First-principles data

transition-state theory on rev-vdW-DF2//r²SCAN+rVV10 run on clean Co(0001) surface, MoCl5 adsorbed on a full inhibitor layer of (dimethylamino)trimethylsilane (bound by SiMe3(NMe2) → SiC5H14N* + ½ H2; 2.0 per nm²), less one molecule per cell,, 1.47 nm² of surface per supercell (remark: not checked against measurements; with estimated vibrations) finished: activation energy of non-dissociative desorption at 400 °C (Arrhenius) = 4.47 eV, decadic logarithm of the molecular desorption rate constant in s⁻¹ at 250 °C = -25.2, decadic logarithm of the molecular desorption rate constant in s⁻¹ at 400 °C = -15.5, decadic logarithm of the molecular desorption rate constant in s⁻¹ at 550 °C = -9.5
transition-state theory on ωB97M-V//r²SCAN+rVV10 run on a-HfO2 (6.7 OH/nm²), tetrakis(ethylmethylamido)hafnium adsorbed on a full inhibitor layer of bis(dimethylamino)dimethylsilane (bound by SiMe2(NMe2)2 + H* → SiC4H12N* + C2H7N; 1.7 per nm²), less one molecule per cell,, 1.19 nm² of surface per supercell (remark: not checked against measurements; crowded by its periodic images; one patch of a glass that a learned potential made; with estimated vibrations) finished: activation energy of non-dissociative desorption at 250 °C (Arrhenius) = 1.52 eV, decadic logarithm of the molecular desorption rate constant in s⁻¹ at 150 °C = 2.3, decadic logarithm of the molecular desorption rate constant in s⁻¹ at 250 °C = 5.8, decadic logarithm of the molecular desorption rate constant in s⁻¹ at 350 °C = 8.1
transition-state theory on rev-vdW-DF2//r²SCAN+rVV10 run on amorphous MoO3 with 4.1 OH per nm² (a model of molybdenum's native oxide), acetic acid adsorbed, 1.46 nm² cell (remark: not checked against measurements; one patch of a glass that a learned potential made) finished: activation energy of non-dissociative desorption at 250 °C (Arrhenius) = 0.94 eV, decadic logarithm of the molecular desorption rate constant in s⁻¹ at 150 °C = 6.3, decadic logarithm of the molecular desorption rate constant in s⁻¹ at 250 °C = 8.5, decadic logarithm of the molecular desorption rate constant in s⁻¹ at 350 °C = 9.9, decadic logarithm of the molecular desorption rate constant in s⁻¹ at 450 °C = 10.9
transition-state theory on HSE06-D3(BJ)//r²SCAN+rVV10 run on amorphous SiO2 with 4.1 OH per nm², tetrakis(dimethylamido)hafnium adsorbed on a full inhibitor layer of trimethoxy(phenyl)silane (bound by SiPh(OMe)3 + H* → SiC8H11O2* + CH4O; 2.1 per nm²), less one molecule per cell,, 1.45 nm² cell (remark: not checked against measurements; one patch of a glass that a learned potential made; the reference layer relaxed to a lower form; the slab has a lower form; with estimated vibrations) finished: activation energy of non-dissociative desorption at 250 °C (Arrhenius) = 1.03 eV, decadic logarithm of the molecular desorption rate constant in s⁻¹ at 150 °C = 6.8, decadic logarithm of the molecular desorption rate constant in s⁻¹ at 250 °C = 9.2, decadic logarithm of the molecular desorption rate constant in s⁻¹ at 350 °C = 10.8
transition-state theory on r²SCAN+rVV10 run on bare Ru(0001), bis(ethylcyclopentadienyl)ruthenium adsorbed on a full inhibitor layer of ethanol (bound by EtOH → C2H5O* + ½ H2; 5.7 per nm²), 1.57 nm² cell (remark: not checked against measurements; with estimated vibrations) finished: activation energy of non-dissociative desorption at 250 °C (Arrhenius) = 0.54 eV, log10 of the prefactor of molecular desorption in s⁻¹ at 250 °C = 18.2, decadic logarithm of the molecular desorption rate constant in s⁻¹ at 150 °C = 11.8, decadic logarithm of the molecular desorption rate constant in s⁻¹ at 250 °C = 13.0
transition-state theory on r²SCAN+rVV10 run on clean Mo(110) surface, MoCl5 adsorbed on a full inhibitor layer of diethyl sulfide (bound by Et2S → C2H5S* + C2H5*; 2.6 per nm²), less one molecule per cell,, 1.54 nm² of surface per supercell (remark: not checked against measurements; the reference layer relaxed to a lower form; with estimated vibrations) finished: activation energy of non-dissociative desorption at 400 °C (Arrhenius) = 6.48 eV, log10 of the prefactor of molecular desorption in s⁻¹ at 400 °C = 18.1, decadic logarithm of the molecular desorption rate constant in s⁻¹ at 250 °C = -44.4, decadic logarithm of the molecular desorption rate constant in s⁻¹ at 400 °C = -30.5, decadic logarithm of the molecular desorption rate constant in s⁻¹ at 550 °C = -21.6
transition-state theory on r²SCAN+rVV10 run on OH-terminated 4H-SiC(0001) (one OH per surface Si atom), HfCl4 adsorbed, 0.98 nm² of surface per supercell (remark: not checked against measurements; on the hexagonally stacked one of this polytype's two terraces) finished: activation energy of non-dissociative desorption at 250 °C (Arrhenius) = 1.08 eV, log10 of the prefactor of molecular desorption in s⁻¹ at 250 °C = 18.1, decadic logarithm of the molecular desorption rate constant in s⁻¹ at 150 °C = 5.2, decadic logarithm of the molecular desorption rate constant in s⁻¹ at 250 °C = 7.7, decadic logarithm of the molecular desorption rate constant in s⁻¹ at 350 °C = 9.3, decadic logarithm of the molecular desorption rate constant in s⁻¹ at 450 °C = 10.5
transition-state theory on r²SCAN+rVV10 run on amorphous WO3 with 4.1 OH/nm² (model of the native oxide on W), HfCl4 adsorbed, 1.46 nm² of surface per supercell (remark: not checked against measurements; one patch of a glass that a learned potential made) finished: activation energy of non-dissociative desorption at 250 °C (Arrhenius) = 1.20 eV, log10 of the prefactor of molecular desorption in s⁻¹ at 250 °C = 17.3, decadic logarithm of the molecular desorption rate constant in s⁻¹ at 150 °C = 3.0, decadic logarithm of the molecular desorption rate constant in s⁻¹ at 250 °C = 5.8, decadic logarithm of the molecular desorption rate constant in s⁻¹ at 350 °C = 7.6, decadic logarithm of the molecular desorption rate constant in s⁻¹ at 450 °C = 8.9
transition-state theory on optB88-vdW//r²SCAN+rVV10 run on amorphous Al2O3 with 7.2 OH per nm², MoO2Cl2 adsorbed on a full inhibitor layer of 2,2,6,6-tetramethyl-3,5-heptanedione (enol) (bound by Hthd + OH* → C11H19O2* + H2O; 1.8 per nm²), less one molecule per cell,, 1.11 nm² cell (remark: not checked against measurements; one patch of a glass that a learned potential made; the slab has a lower form; with estimated vibrations) finished: activation energy of non-dissociative desorption at 400 °C (Arrhenius) = 1.70 eV, decadic logarithm of the molecular desorption rate constant in s⁻¹ at 250 °C = 1.3, decadic logarithm of the molecular desorption rate constant in s⁻¹ at 400 °C = 4.9, decadic logarithm of the molecular desorption rate constant in s⁻¹ at 550 °C = 7.2
transition-state theory on r²SCAN+rVV10 run on MoCl4* + Cl* on a-Ta2O5 (from MoCl5, 4.7 OH/nm², one O moved from the surface to Mo on relaxation), H2 adsorbed, 1.27 nm² of surface per supercell (remark: not checked against measurements; one patch of a glass that a learned potential made; the precursor's own reaction is doubtful; the reference surface relaxed to a lower form; the slab has a lower form) finished: activation energy of non-dissociative desorption at 250 °C (Arrhenius) = 0.01 eV, log10 of the prefactor of molecular desorption in s⁻¹ at 250 °C = 12.6, decadic logarithm of the molecular desorption rate constant in s⁻¹ at 150 °C = 12.5, decadic logarithm of the molecular desorption rate constant in s⁻¹ at 250 °C = 12.5, decadic logarithm of the molecular desorption rate constant in s⁻¹ at 350 °C = 12.5, decadic logarithm of the molecular desorption rate constant in s⁻¹ at 450 °C = 12.5
transition-state theory on r²SCAN+rVV10 run on amorphous Si3N4 with 4.3 NH2 and 4.3 NH per nm², bis(acetylacetonato)dioxomolybdenum adsorbed, 2.33 nm² cell (remark: not checked against measurements; one patch of a glass that a learned potential made; the slab has a lower form) finished: activation energy of non-dissociative desorption at 250 °C (Arrhenius) = 1.10 eV, log10 of the prefactor of molecular desorption in s⁻¹ at 250 °C = 19.5, decadic logarithm of the molecular desorption rate constant in s⁻¹ at 150 °C = 6.3, decadic logarithm of the molecular desorption rate constant in s⁻¹ at 250 °C = 8.9, decadic logarithm of the molecular desorption rate constant in s⁻¹ at 350 °C = 10.6, decadic logarithm of the molecular desorption rate constant in s⁻¹ at 450 °C = 11.8
transition-state theory on r²SCAN+rVV10 run on bare TiN(100) slab, MoO2Cl2 adsorbed on a full inhibitor layer of thiophene (bound by thiophene → C4H3S* + ½ H2; 3.9 per nm²), 1.78 nm² of surface per supercell (remark: not checked against measurements; its electronic state is in doubt; with estimated vibrations) finished: activation energy of non-dissociative desorption at 400 °C (Arrhenius) = 1.82 eV, log10 of the prefactor of molecular desorption in s⁻¹ at 400 °C = 19.1, decadic logarithm of the molecular desorption rate constant in s⁻¹ at 250 °C = 1.6, decadic logarithm of the molecular desorption rate constant in s⁻¹ at 400 °C = 5.5, decadic logarithm of the molecular desorption rate constant in s⁻¹ at 550 °C = 8.0
transition-state theory on optB88-vdW//r²SCAN+rVV10 run on bare W(110), dicarbonyl(methylcyclopentadienyl)(nitrosyl)molybdenum adsorbed on a full inhibitor layer of acetylacetone (enol) (bound by Hacac → C5H7O2* + ½ H2; 2.7 per nm²), less one molecule per cell,, 1.48 nm² cell (remark: not checked against measurements; the adsorbed molecule has taken so much charge that it has all but reacted; with estimated vibrations) finished: activation energy of non-dissociative desorption at 250 °C (Arrhenius) = 5.71 eV, decadic logarithm of the molecular desorption rate constant in s⁻¹ at 150 °C = -46.0, decadic logarithm of the molecular desorption rate constant in s⁻¹ at 250 °C = -32.9, decadic logarithm of the molecular desorption rate constant in s⁻¹ at 350 °C = -24.1
transition-state theory on optB88-vdW//r²SCAN+rVV10 run on clean Cu(111) surface, (cyclopentadienyl)tris(dimethylamido)hafnium adsorbed on a full inhibitor layer of pyrrole (bound by pyrrole → C4H4N* + ½ H2; 4.0 per nm²), less one molecule per cell,, 1.48 nm² of surface per supercell (remark: not checked against measurements; with estimated vibrations) finished: activation energy of non-dissociative desorption at 250 °C (Arrhenius) = 1.19 eV, decadic logarithm of the molecular desorption rate constant in s⁻¹ at 150 °C = 4.9, decadic logarithm of the molecular desorption rate constant in s⁻¹ at 250 °C = 7.6, decadic logarithm of the molecular desorption rate constant in s⁻¹ at 350 °C = 9.5